Simulation summary

1. CuPtBaSb$_{2}$ (P4/nmm): r²SCAN (remark: metallic, and in good metals electrons carry most of the heat) Pugh ratio (K/G) 2.34, longitudinal speed of sound 3.69 km s⁻¹, shear sound velocity 1.93 km s⁻¹, mean sound velocity v$_{m}$ 2.15 km s⁻¹, characteristic Debye temperature Θ 222 K, minimum lattice thermal conductivity κ$_{min}$ 0.50 W/mK
2. PdAu8Al6 (R-3): r²SCAN 4d-projected electron count per Pd site in the occupied bands 9.4, centre of gravity of the occupied Pd 4d states with respect to the Fermi energy -3.53 eV, 5d-projected electron count per Au site in the occupied bands 9.6, centre of gravity of the occupied Au 5d states with respect to the Fermi energy -5.39 eV, 3p-projected electron count per Al site in the occupied bands 2.4, centre of gravity of the occupied Al 3p states with respect to the Fermi energy -4.42 eV
3. AgK$_{2}$Fr$_{3}$Sb$_{2}$ (R$\bar{3}$m): r2SCAN+rVV10 in-plane (ab) hole effective mass 1.8 m0, effective hole mass along the crystallographic c axis 1.1 m0
4. Ga$_{3}$Ir$_{2}$Hf$_{3}$ (P$\bar{6}$2m): r²SCAN Hf 5d contribution to N(E$_{F}$) in states per eV per Hf atom 0.38, Ir 5d contribution to N(E$_{F}$) in states per eV per Ir atom 0.36, Ga 4s contribution to N(E$_{F}$) in states per eV per Ga atom 0.036, Ga 4p contribution to N(E$_{F}$) in states per eV per Ga atom 0.20
5. YKFr$_{2}$Cl$_{6}$ (Fm$\bar{3}$m): r2SCAN+rVV10 E$_{form}$ -2.53 eV/atom
6. Y$_{2}$LaLi$_{3}$Se$_{6}$ (C2/m): r²SCAN Li–Se nearest-neighbor distance 2.76 Å, Y–Se nearest-neighbor distance 2.87 Å, La–Se nearest-neighbor distance 2.98 Å
7. BaGe6 (Cmcm): r²SCAN elastic shear modulus 38.3 GPa, tensile modulus 93.5 GPa, Poisson coefficient 0.22, density 5.89 g/cm^3, modulus of hydrostatic compression 54.4 GPa, universal elastic anisotropy (A$_{U}$) 0.19
8. RhYGe$_{2}$ (Immm): r²SCAN V$_{zz}$ at the Rh nucleus -6.71 ×10²¹ V/m², η$_{Q}$(Rh) 0.78
9. CuSr$_{2}$N$_{2}$ (I4/mmm): r²SCAN second-order elastic constant C$_{11}$ 111 GPa, second-order elastic constant C$_{12}$ 59.3 GPa, second-order elastic constant C$_{13}$ 40.9 GPa, second-order elastic constant C$_{33}$ 180 GPa, second-order elastic constant C$_{44}$ 26.9 GPa, second-order elastic constant C$_{66}$ 51.6 GPa
10. Ru$_{6}$TaSc$_{5}$ (Cmmm), Mössbauer hyperfine parameters of 99Ru: r²SCAN ⟨δ⟩ relative to Ru metal -0.09 mm/s
11. brownmillerite AlMnCa$_{2}$O$_{5}$: r2SCAN+U ρ × λ (worst axis) 117 ×10⁻¹⁶ Ω m², current spin polarization 100 %
12. Al$_{4}$GaPt (I4$_{1}$/amd): r²SCAN V$_{zz}$ at the Ga nucleus 0.69 ×10²¹ V/m², η$_{Q}$(Ga) 0.00, magnitude of the Ga quadrupole coupling constant 2.86 MHz, Ga NQR frequency ν$_{NQR}$ (highest line) 1.43 MHz, V$_{zz}$ at the Al nucleus -2.22 ×10²¹ V/m², η$_{Q}$(Al) 0.79
13. ZrAg$_{3}$CsTe$_{4}$ (P2$_{1}$/m): r2SCAN+rVV10 energy above the ground-state hull 16 meV per atom, atomisation energy per atom 3.58 eV/atom, density 5.90 g/cm^3, formation energy with SOC -0.652 eV/atom
14. NiTi$_{2}$P$_{3}$O$_{12}$ (R$\bar{3}$c): r2SCAN+U in-plane (ab) hole effective mass 10 m0, effective hole mass along the crystallographic c axis 6.4 m0
15. Mn$_{3}$CaP$_{2}$ (C2/m): r²SCAN V$_{zz}$ at the Ca nucleus 2.72 ×10²¹ V/m², η$_{Q}$(Ca) 0.38, magnitude of the Ca quadrupole coupling constant 2.68 MHz, Ca NQR frequency ν$_{NQR}$ (highest line) 0.566 MHz
16. CsUTeO6 (Imma): r²SCAN effective mass of electrons along the crystallographic a axis 1.5 m0, m$_{e}$* along c 1.6 m0, effective electron mass in the b direction 1.6 m0